Crystal	Space group	Case	Functional	Directionally averaged tensile surface stress [N/m]
TbCu4In	F-43m	(100) surface, ending in half a plane of Tb over 2 Cu	r2SCAN meta-GGA	1.4
fluorite-type PtGa2	Fm-3m	(110) surface, ending in PtGa2 over PtGa2	r2SCAN meta-GGA	0.6
potassium palladium sulfide K2PdS2	Immm	(011)-oriented surface, outermost layer K, subsurface S	r2SCAN meta-GGA	0.5
Sc2Fe3Al intermetallic	P63/mmc	(0001)-oriented surface, outermost layer half a plane of Al, subsurface Sc	r2SCAN meta-GGA	2.8
praseodymium nickel germanide PrNiGe2	Cmcm	(010)-oriented surface, outermost layer Ge, subsurface Pr	r2SCAN meta-GGA	0.4
Ba1 F1 Ga1 O4 Sr2(100) surface	I4/mcm	outermost layer Sr, subsurface 2 O	r2SCAN meta-GGA	0.3
tetragonal lead tellurite(110) surface	-	outermost layer half a plane of Pb2Te2, subsurface O	r2SCAN meta-GGA	0.4
Ag3 N5 O6(010) surface	Cmc21	outermost layer 2 O, subsurface Ag	r2SCAN meta-GGA	-0.3
Zr5GaSn3 intermetallic	P63/mcm	(10-10)-oriented surface, outermost layer Sn, subsurface Zr	r2SCAN meta-GGA	2.5
AuPO4	C2/c	(110) surface, ending in half a plane of Au over 2 O	r2SCAN meta-GGA	-0.7
potassium copper fluoride K3Cu2F7	I4/mmm	(001)-oriented surface, outermost layer F, subsurface K	r2SCAN meta-GGA	0.3
zinc iron tin oxide ZnFeSnO4	Imma	(011)-oriented surface, outermost layer half a plane of Sn, subsurface Zn	r2SCAN meta-GGA	-0.6